amorphous MoO3, OH coverage 4.1 nm⁻² (native MoOx model), (benzene)(1,3-cyclohexadiene)ruthenium adsorbed, simulation cell cross-section 1.46 nm²
functional: r2SCAN+rVV10
remark: one patch of a glass that a learned potential made
shortest distance from the molecule's Ru to the surface's O: 2.05 Å
elongation of the molecule's most stretched Ru-C bond on adsorption: 10 %
net Bader charge of the adsorbed molecule: 1.61 e

methylated amorphous SiO2 (a model of SiOCH), with 2.8 Si-CH3 and 1.4 OH per nm², RuO4 adsorbed on a full inhibitor layer of (dimethylamino)trimethylsilane (bound by SiMe3(NMe2) + H* → SiC3H9* + C2H7N; 0.7 per nm²), 1.45 nm² cell
functional: r2SCAN+rVV10
remark: one patch of a glass that a learned potential made; the slab may have a lower form
shortest distance from the molecule's Ru to the surface's O: 3.45 Å
height of the precursor's Ru above the undisturbed layer's top heavy atom: -3.1 Å
net Bader charge of the adsorbed molecule: -0.05 e